Calculated properties

wurtzite Zn0.67Mg0.33O with gallium substituted on 4.17% of cation sites and a compensating cation-vacancy concentration of 2.08% of cation sites, zero stress, one Zn29Mg16Ga2O48 special quasirandom structure (SQS), single-domain by GGA-PBEsol (remark: not checked against measurements) -> elastic constant C11 188 GPa, elastic constant C12 109 GPa, elastic constant C13 95 GPa, elastic constant C33 173 GPa, elastic constant C44 39 GPa
Ge(111)-H surface, reaction SnCl2(g) + H* → SnHCl2* (insertion in a surface bond) at a surface Ge atom, 1.25 nm² supercell by HSE06-D3(BJ)//r2SCAN+rVV10 (remark: not checked against measurements) -> activation barrier from the adsorbed state 1.36 eV, transition-state energy relative to the separated reactants 0.63 eV, reverse barrier 1.53 eV, energetic span δE, max(E_j − E_i) with state j after state i 1.36 eV
the aqueous conversion of [Mg(C4H3O6)(H2O)4]⁻ (octahedral, singlet, ligand bound by 1 alcohol O and 1 alcohol OH, protonated at coordinated alcohol O) to [Mg(C4H3O6)(H2O)3]⁻ (octahedral, singlet, ligand bound by 1 alcohol O, 1 alcohol OH and 1 carboxyl O, protonated at coordinated alcohol O), balanced by liquid water; ligand, in any protonation state: L-tartrate by LC-ωPBE-D3(BJ)/SMD//B3LYP-D4 with no outer waters (remark: not checked against measurements) -> standard free energy change ΔG° at 25 °C -10.8 kJ/mol
hydroxylated α-Al2O3(0001), with 15.3 bridging OH per nm², C atom (in a molecule with no bond to the surface; bonded to 3 H and C; one of 4 alike) of intact adsorbed SiH2(NEt2)2, coverage 0.73 per nm² by r2SCAN+rVV10 -> d(C–H) 1.09 angstrom, C–C bond length 1.53 angstrom, height relative to the topmost heavy atom of the surface before adsorption 3.2 angstrom
Al1 N1, zirconium on the aluminum site complexed with zirconium on the aluminum site, most stable geometry for each charge state by HSE (remark: the spin is unsure; its two charges lie on unlike sites or axes; not checked against measurements) -> ε(+1/0) − E_v 4.03 eV, pressure coefficient of the energy separation from the VBM up to the (+1/0) level -2 meV/GPa, linear pressure coefficient of E_CBM − ε(+1/0) 46 meV/GPa
amorphous multicomponent oxide with In, Ga and Zn cations in a mole ratio of 2:1:2, O atom (bonded to 2 In and 1 Ga; 2.77 Å from the defect) at interstitial H (charge -1; as H on metal; nearest metals Ga at 1.6 Å, Ga at 1.9 Å, Zn at 3.1 Å, In at 3.1 Å and Ga at 3.4 Å) by r²SCAN (remark: such values missed their lab check; a learned potential made the glass; usually not the lowest form at this charge; includes a lasting rearrangement of the glass) -> NQCC C_Q for ¹⁷O 6.33 MHz, electric field gradient asymmetry parameter 0.19
Ba,Mo-codoped polar orthorhombic HfO2 (Pca2₁) with 6.25% Ba and 6.25% Mo on the cation sites, zero stress, one Hf28Ba2Mo2O64 SQS supercell, coherent switching, oxygen moving across the cation planes, Pbcm pathway by r2SCAN+rVV10 (remark: this method missed its lab check; real films switch at far lower fields) -> intrinsic E_c from the steepest slope of the path (forward) 15.8 MV/cm, intrinsic switching field from the maximum slope of the energy path, backward 14.4 MV/cm
zircon (ZrSiO4), oxygen–silicon divacancy, charge -3, spin 1/2, about Cs symmetry, nucleus: O with 2 Zr at 1.92 to 2.00 Å, 4.57 Å from the atom with the most spin by r2SCAN on HSE06 geometries (remark: in a test radical the isotropic part was over 25% off the all-electron value) -> isotropic part of the ¹⁷O hyperfine tensor -4.41 MHz, anisotropic ¹⁷O hyperfine coupling constant b (A∥ = a + 2b) -2.68 MHz
aqueous cleavage of the Ge-Ge bond of GeH3-GeH3 (a cluster model of germanium) by HF2⁻ with NH4⁺, microsolvated by 3 additional H2O, c(preassociated etchant) = 1 mol/L, direct path without an adduct by PBE0-D3(BJ)/SMD//B3LYP-D4 (remark: this method missed its lab check; the change with temperature is unreliable; ωB97M-V's barriers for Ge and SiGe are far above those from measured etch rates) -> log10 k (Eyring, per bond, k in s⁻¹, 80 °C, 1 M preassociated etchant) -10.9
Ni3Si (space group Pm-3m), K on Ni's site, rich limits set by the pure elements or spontaneous vacancies, ignoring other compounds by PBEsol on r2SCAN geometries (remark: not checked against measurements) -> defect formation energy of dissolved K, Ni-rich chemical potentials, bulk K reference 6.81 eV, defect formation energy of dissolved K, Si-rich chemical potentials, bulk K reference 6.11 eV
InGaZnO4 (space group P2/m), vacancy of O, Ga and Zn ordered in rows, charge +1, spin 1/2, on the O site with 3 In and 1 Zn at a mean 2.12 Å, about Cs symmetry, nucleus: O with 1 Ga at 1.99 Å and 3 In at 2.18 to 2.23 Å, 2.18 Å from the atom with the most spin, mean of 2 alike by r2SCAN on HSE06 geometries (remark: this charge is never the stable one; in a test radical the isotropic part was over 25% off the all-electron value) -> isotropic part of the ¹⁷O hyperfine tensor -63.7 MHz, anisotropic ¹⁷O hyperfine coupling constant b (A∥ = a + 2b) -8.21 MHz
bare Al(111) surface, reaction AlMe2(OiPr) → AlMe(OiPr)* + Me* (dissociative adsorption), 1.10 nm² supercell by r2SCAN+rVV10 -> difference in zero-point energy between the transition state and the adsorbed state -0.02 eV, ZPE(TS) − ZPE(separated reactants) -0.01 eV, ZPE(adsorbed state before reaction) − ZPE(separated reactants) 0.01 eV, zero-point vibrational energy (ZPVE) correction to the reaction energy of the product relative to the separated reactants 0.00 eV